Simulation summary

1. anatase-type zirconia, (1 1 0) facet, 8.5-Å-thick slab: DFT (PBEsol) calculated band gap 3.61 eV [measured: bulk ZrO2 (phase not stated): band gap 5.8 eV]